{"compound": "Pb₃Zn₂Te₅", "space_group": "C2/m, #12", "method": "GGA-PBEsol", "avg. 1NN shell distance (Te site) [Å]": 2.903}